{"compound": "isolated Co adatom on H-terminated Si(100)-(2×1) (one H per dimer atom)", "method": "HSE06//r²SCAN+rVV10", "remark": "the same calculation in r2SCAN+rVV10 missed its lab check on barriers; it lies within the top layers, so is no ordinary adatom; the saddle lies beneath the surface", "hopping diffusion barrier in the easiest direction [eV]": 0.608}
{"compound": "amorphous In-Ga-Zn oxide (In:Ga:Zn = 1:4:1)", "system": "metal atom (of those within 4 Å) whose 1s level changes most at an O vacancy (charge +2)", "method": "HSE06 on r²SCAN geometries", "remark": "such values missed their lab check, which had only other elements; a learned potential made the glass; some sites include a lasting rearrangement of the glass", "size of the quadrupole coupling C_Q of ¹¹⁵In (mean over 5 sites where that is In) [MHz]": 301, "size of the quadrupole coupling C_Q of ¹¹⁵In (lowest of 5 sites where that is In) [MHz]": 180, "size of the quadrupole coupling C_Q of ¹¹⁵In (highest of 5 sites where that is In) [MHz]": 369, "scatter (1σ) of the size of the quadrupole coupling C_Q of ¹¹⁵In (over 5 sites where that is In) [MHz]": 74}
{"compound": "SiH2Cl2* → SiHCl2* + H* on Ru/Si-terminated RuSi(110) (CsCl-type) with 7.2 Cl per nm² already adsorbed", "system": "0.97 nm² surface supercell", "method": "rev-vdW-DF2", "remark": "not checked against measurements; the layer rearranges into a higher form than its reference, and a lower one may exist; an adsorbed state may be short-lived", "reaction energy (each species adsorbed separately) [eV]": 0.02}
{"compound": "Ge(100)-(2×1), with one F on each dimer atom", "system": "etch step (*Ge)GeF3 + HCl(g) → *GeH + GeClF3(g) (HCl breaking the last Ge-Ge back bond; once the site has reacted with 2 F2), 1.28 nm² cell", "method": "HSE06-D3(BJ)//r²SCAN+rVV10", "remark": "r2SCAN+rVV10 missed its lab check on barriers; other bonds change too", "activation barrier (from the adsorbed state) [eV]": 1.75, "transition-state energy (relative to the separated reactants) [eV]": 1.40}
{"compound": "a regular N atom near the interface of Si4O5N2 on Si(001)", "system": "0.6 Å into the Si from interface 1, total charge +1, reaction: H in a bond of the channel → H on the interface's N", "method": "r²SCAN + harmonic transition-state theory", "remark": "one path at one site in one model; the products have a lower arrangement; only H's modes are counted; no tunnelling; not checked against measurements", "kinetic isotope effect on the reverse rate, hydrogen over deuterium (at 125 °C)": 5.1, "kinetic isotope effect on the reverse rate, hydrogen over deuterium (at 400 °C)": 2.7}
{"compound": "the aqueous conversion of [La(C2H4NO2)(OH)(H2O)7]⁺ (tricapped trigonal prismatic, singlet, ligand bound by 1 carboxyl O) to [La(C2H4NO2)(OH)(H2O)3]⁺ (octahedral, singlet, ligand bound by 1 amine N and 1 carboxyl O)", "system": "balanced by liquid water; ligand, in any protonation state: glycinate", "method": "r²SCAN-D4/SMD//B3LYP-D4 with no outer waters", "remark": "not checked against measurements", "standard Gibbs energy change at 25 °C [kJ/mol]": 7.0}
{"compound": "amorphous In-Ga-Zn oxide (In:Ga:Zn = 4:1:1)", "system": "O atom (of those within 4 Å) whose 1s level changes most at an O vacancy holding one H (charge +1)", "method": "r²SCAN ΔSCF", "remark": "not checked against measurements; a learned potential made the glass; without the cell's charged background, about 0.2 eV higher per unit of positive charge; some sites include a lasting rearrangement of the glass", "core-level O 1s binding-energy shift (relative to its element's mean in the defect-free film, mean over 21 sites) [eV]": 0.39, "core-level O 1s binding-energy shift (relative to its element's mean in the defect-free film, lowest of 21 sites) [eV]": -0.48, "core-level O 1s binding-energy shift (relative to its element's mean in the defect-free film, highest of 21 sites) [eV]": 1.20, "core-level O 1s binding-energy shift (relative to its element's mean in the defect-free film, mean over the 4 sites where it's bonded to 2 In and 1 Ga) [eV]": 0.36, "core-level O 1s binding-energy shift (relative to its element's mean in the defect-free film, mean over the 3 sites where it's bonded to 3 In) [eV]": -0.01, "core-level O 1s binding-energy shift (relative to its element's mean in the defect-free film, mean over the 3 sites where it's bonded to 3 In and 1 Zn) [eV]": 0.43}
{"compound": "IGZO", "space_group": "P2/m", "system": "Zn-on-Ga antisite defect neighboring an O-site vacancy, Ga and Zn ordered in rows, charge 0, spin 1/2, on the O site with 2 Ga and 2 Zn at a mean 1.99 Å, about Cs symmetry, nucleus: In with 6 O at 2.16 to 2.21 Å, 4.86 Å from the atom with the most spin, mean of 2 alike", "method": "HSE06 hybrid DFT", "remark": "this charge is never the stable one", "quadrupole coupling eQVzz/h of ¹¹⁵In [MHz]": 153, "field-gradient asymmetry η": 0.74, "net spin on the atom (in its Voronoi cell) [electrons]": 0.002, "net s spin on the atom (in its PAW sphere) [electrons]": 0.002}
{"compound": "amorphous In-Zn oxide (In:Zn = 5:1)", "system": "O atom (neighbours In at 2.06 Å (which has 5 O), In at 2.10 Å (5 O), In at 2.15 Å (6 O)), defect-free, quenched sample 3, 1 eV broadening, energy scale calibrated to ZnO's measured peak", "method": "LAK with a full core hole on r²SCAN geometries", "remark": "not checked against measurements; a learned potential made the glass", "peak cross-section of the O K-edge absorption (1st of 3 peaks) [Mb]": 0.80, "peak cross-section of the O K-edge absorption (2nd of 3 peaks) [Mb]": 0.74, "peak cross-section of the O K-edge absorption (3rd of 3 peaks) [Mb]": 0.67}
{"compound": "the reaction MoCp2Cl2(g) + 1/2 Si2H6(g) → Mo(s) + 2 CpH(g) + SiCl2(g) + 1/2 H2(g)", "method": "ωB97M-V with measured sublimation enthalpies", "remark": "this method missed its lab check", "reaction enthalpy at 298 K [eV]": 0.20}
{"compound": "theta-aluminum oxide", "system": "Hf-on-Al substitution neighboring a Si-on-Al substitution, charge +1, spin 1/2, on the Al site with 4 O at a mean 1.77 Å and the Al site with 6 O at a mean 1.93 Å, about Cs symmetry, nucleus: O with 1 Si at 1.63 Å and 2 Al at 1.97 Å, 3.4 Å from the atom with the most spin", "method": "HSE06 hybrid DFT", "remark": "this charge is never the stable one", "net p spin on the atom (in its PAW sphere) [electrons]": 0.008}
{"compound": "amorphous SiO2 with 1.4 free OH per nm²", "system": "etch step (*O)2SiF2 + HF(g) → (*O)SiF3 + *OH (HF breaking the Si-O back bond, with a neighbouring group of the surface as the proton's relay; once the site has reacted with 1 HF), at the Si that starts bonded to F at 1.58, F at 1.58, O at 1.59 and O at 1.61 Å, whose 1.61 Å bond breaks, 1.45 nm² cell", "method": "RPBE//r²SCAN+rVV10", "remark": "not checked against measurements; one patch of a glass that a learned potential made; one site of one small amorphous model; other bonds change too; the surface is metastable, as it has a lower form", "reaction energy (from the separated reactants to the product) [eV]": -0.66}
{"compound": "AlN:Zn,Ti (8.33 and 8.33 cat%, respectively), layered hexagonal structure with the layers fixed flat", "system": "epitaxially strained to the (0001) plane of the wurtzite phase at -1% biaxial strain, single Al40Zn4Ti4N48 SQS", "method": "r²SCAN+rVV10", "effective coordination number of N": 3.4, "mean bond length of N [Å]": 1.817}
{"compound": "non-crystalline AlN", "system": "reaction Al-N + CH3OH → Al-OCH3 + H-N of one molecule with one Al-N bond, single site chosen for a low-energy product: bond length 1.83 Å, Al under attack bound to 4 N, departing N bound to 3 Al with angles of 116° and 136° to that bond", "method": "PBE0-D3(BJ) on r²SCAN+rVV10 geometries", "remark": "the same calculation in r2SCAN+rVV10 missed its lab check on reaction energies; a learned potential made the glass; other bonds change too; the search is unsure in glasses with a metal; the molecule falls apart with no barrier", "reaction energy (from the free gas and the empty glass, negative if favourable) [eV]": 0.68}
{"compound": "Al3Ni2", "space_group": "P-3m1", "system": "P trapped at a vacancy of Ni, P adjacent to 8 Al and 3 Ni, including the cost of creating the Ni vacancy, relative to gas-phase P2 and pure nickel", "method": "r²SCAN+rVV10 on rescaled r²SCAN geometries", "remark": "not checked against measurements", "solution energy (without zero-point energy) [eV]": 0.87, "solution energy (with zero-point energy from r2SCAN) [eV]": 0.88}
{"compound": "amorphous In-Ga oxide (In:Ga = 1:1)", "system": "O atom (bonded to 1 In and 2 Ga; 3.96 Å from the defect) at interstitial H (charge +1; as a hydroxyl; nearest metals Ga at 2.3 Å, Ga at 2.5 Å, In at 2.7 Å, In at 2.8 Å and Ga at 3.3 Å)", "method": "HSE06 on r²SCAN geometries", "remark": "such values missed their lab check; a learned potential made the glass; includes a lasting rearrangement of the glass", "quadrupole coupling C_Q of ¹⁷O [MHz]": 4.77}
{"compound": "θ-CuAl2 (211) twin boundary with Ta replacing Cu", "system": "boundary loaded with 2.71 solute atoms per nm²", "method": "r²SCAN + Landauer transport", "remark": "this method missed its lab check on pure metals' clean boundaries; may include another fault beside the boundary; a lower, rearranged form isn't counted; the solute changed the boundary's structure; may not be converged", "specific resistance added to the clean boundary's [fΩ m²]": 0.269, "specific resistance [fΩ m²]": 1.18, "mean electron reflection probability [%]": 53.0, "Landauer conductance per area [×10¹⁵ S/m²]": 0.4478}
{"compound": "non-crystalline Na2Si2O5", "system": "reaction Na-O + H2 → Na-H + H-O of one molecule with one Na-O bond, lowest among the bonds of this kind examined", "method": "PBE0-D3(BJ) on r²SCAN+rVV10 geometries", "remark": "the same calculation in r2SCAN+rVV10 missed its lab check on reaction energies; a learned potential made the glass; the search is unsure in glasses with a metal; the attacked bond doesn't fully break", "reaction energy (from the free gas and the empty glass, negative if favourable) [eV]": 0.42}
{"compound": "amorphous Ga2O3", "system": "O atom (neighbours Ga at 1.85 Å (which has 4 O), Ga at 1.86 Å (4 O), Ga at 1.92 Å (5 O)), defect-free, quenched sample 5, 1 eV broadening, energy scale calibrated to ZnO's measured peak", "method": "r²SCAN with half a core hole", "remark": "such values missed their lab check; a learned potential made the glass", "onset of the O K-edge absorption (where the cross-section reaches 0.25 Mb) [eV]": 533.25, "centroid of the O K-edge absorption (over 528 to 548 eV) [eV]": 539.28, "peak energy of the O K-edge absorption (1st of 2 peaks) [eV]": 535.3, "peak energy of the O K-edge absorption (2nd of 2 peaks) [eV]": 538.5}
{"compound": "monoclinic hafnia", "system": "Si-on-Hf substitution neighboring a Sn-on-Hf substitution, charge +1, spin 1/2, about C1 symmetry, nucleus: Hf with 7 O at 2.04 to 2.21 Å, 2.18 Å from the atom with the most spin", "method": "r²SCAN on HSE06 geometries", "remark": "the isotropic part lacks core polarization", "isotropic ¹⁷⁷Hf hyperfine coupling a [MHz]": -17.6, "axial ¹⁷⁷Hf hyperfine coupling b (A∥ = a + 2b) [MHz]": -0.94}
{"compound": "zinc-blende indium(III) phosphide", "system": "Si-on-In substitution neighboring the H interstitial, charge +1, spin 1/2, about C3v symmetry, nucleus: Si with 1 H at 1.75 Å and 3 P at 2.27 Å, part of the defect, 3.33 Å from the atom with the most spin", "method": "r²SCAN on HSE06 geometries", "remark": "this charge is never the stable one", "net spin on the atom (in its Voronoi cell) [electrons]": 0.248}
{"compound": "gas-phase conversion of MoO2Cl2 to MoO2(CH3S)Cl via protonolysis by CH3SH with release of HCl", "method": "PW6B95-D3(BJ)//ωB97X-D3(BJ)", "remark": "the same calculation in ωB97M-V missed its lab check on transition metals' reaction enthalpies", "reaction enthalpy at 298 K [kJ/mol]": 17.0}
{"compound": "ordered Mg0.25Zn0.75Se", "space_group": "P-43m", "system": "Cu-on-Zn substitution, chemically ordered alloy", "method": "HSE06 hybrid DFT", "distance from the Cu atom to its nearest neighbour, Se (charge 0) [Å]": 2.43, "displacement of the Cu atom from the lattice site (charge 0) [Å]": 0.00, "distance from the Cu atom to its nearest neighbour, Se (charge -1) [Å]": 2.44, "displacement of the Cu atom from the lattice site (charge -1) [Å]": 0.01}
{"compound": "silicon carbide", "space_group": "P6_3mc", "system": "C on Si's site at the Si core of the basal 90° Shockley partial, 4H polytype, Burgers vector 1/3⟨1-100⟩, line along ⟨11-20⟩, glide plane (0001), core structure: glide set, with the double-period reconstruction, one defect per 12.3 Å of line", "method": "r2SCAN meta-GGA", "distance from C to its nearest atom (at the core, charge 0) [Å]": 1.62, "Löwdin charge of C (at the core, charge 0) [e]": -0.15, "distance of its best site from the core's centre (charge 0) [Å]": 2.5, "excess Voronoi volume of its best site in the clean core (charge 0) [%]": 14.5}
{"compound": "V2N", "space_group": "P-31m", "system": "Sn migration by the vacancy mechanism, on V's site, paired with a vacancy of V, rich limits set by the pure elements or spontaneous vacancies, ignoring other compounds", "method": "PBEsol on r²SCAN geometries", "remark": "the same calculation in r2SCAN missed its lab check; diffusion in real samples may be far faster", "activation energy of diffusion with equilibrium vacancies (V-rich) [eV]": 5.29, "activation energy of diffusion with equilibrium vacancies (N-rich) [eV]": 3.61}
{"compound": "pristine W(110)", "system": "surface W atom (bonded to 10 W, and to C and Al of the adsorbate; 0.1 Å above the adsorbate-free surface's top heavy atom) beside the adsorbed product of the step AlMe* → Al* + Me* (earlier: AlMe3 monomer dissociates at its bond to Me, then the fragment gives Me to the face), coverage 0.88 × 10¹⁴ cm⁻²", "method": "r²SCAN+rVV10", "remark": "the product may have lower forms", "shortest bond length W-W [Å]": 2.72, "longest bond length W-W [Å]": 3.21, "bond length W-C (to the adsorbate) [Å]": 2.50, "bond length W-Al (to the adsorbate) [Å]": 2.99}
{"compound": "amorphous In-Ga-Zn oxide (In:Ga:Zn = 1:1:2)", "system": "O atom (bonded to 2 Ga and 1 Zn; 3.02 Å from the defect) at an O vacancy holding one H (charge +1; as H on metal; the missing O was bonded to 2 Ga and 1 Zn; nearest metals Ga at 1.8 Å, Zn at 2.2 Å, Ga at 2.9 Å, Zn at 3.1 Å and Zn at 3.2 Å)", "method": "LAK on r²SCAN geometries", "remark": "such values missed their lab check; a learned potential made the glass; includes a lasting rearrangement of the glass", "quadrupole coupling C_Q of ¹⁷O [MHz]": 3.58}
{"compound": "cuprite copper(I) oxide", "system": "Mg-on-Cu substitution, total magnetization (μB): 1 for q = 0, 0 for q = -1, metastable minimum for q = 0", "method": "HISS", "remark": "this method missed its lab check", "transition level above valence band (0/-1) [eV]": 2.14, "transition level below conduction band (0/-1) [eV]": 0.71}
{"compound": "monoclinic zirconium dioxide", "space_group": "P2_1/c", "system": "Nb-on-Zr substitution neighboring a Sr-on-Zr substitution, charge 0, spin 1/2, about C1 symmetry, nucleus: Zr with 7 O at 2.04 to 2.32 Å, 3.91 Å from the atom with the most spin", "method": "r²SCAN on HSE06 geometries", "remark": "this charge is never the stable one; the isotropic part is numerically unsure by about 3 MHz; the isotropic part lacks core polarization; in a test radical the isotropic part was over 25% off the all-electron value", "isotropic ⁹¹Zr hyperfine coupling a [MHz]": -5.72}
{"compound": "Ga vacancy near the pseudomorphic Al0.25Ga0.75N/GaN(0001) interface", "system": "GaN side of interface 1, the Ga-face (0001) of GaN facing Al0.25Ga0.75N, 3.6 Å in, 4 N neighbours", "method": "HSE06 hybrid DFT", "remark": "one site in one model; a metastable level; the defect moves or rebonds away from this site; a broken-symmetry spin state; this method missed its lab check", "transition level above valence band of GaN (+2/+1) [eV]": 0.95, "transition level below conduction band of GaN (+2/+1) [eV]": 2.26, "transition level above valence band of Al0.25Ga0.75N (+2/+1) [eV]": 1.19, "transition level below conduction band of Al0.25Ga0.75N (+2/+1) [eV]": 2.52}
{"compound": "niobium mononitride", "space_group": "P-6m2", "system": "vacancy-mediated migration of Na, replacing niobium, with a niobium-site vacancy as its partner", "method": "r2SCAN meta-GGA", "remark": "a structure wasn't relaxed in its final electronic state", "Bader charge of Na (in the lowest state) [e]": 0.81, "magnetic moment of Na (in the lowest state) [μB]": 0, "relaxation volume (in the lowest state) [Å³]": -4.4, "shortest Na-N distance (in the lowest state) [Å]": 2.26, "shortest Na-Nb distance (in the lowest state) [Å]": 2.82}
{"compound": "amorphous LaAlO3 with one added Sn atom", "system": "defect charge +4, energetically preferred site of each cell, arithmetic mean over cells", "method": "r2SCAN meta-GGA", "remark": "a learned potential made the glass", "Bader charge of Sn [e]": 2.50, "net spin moment [μB]": 0.0}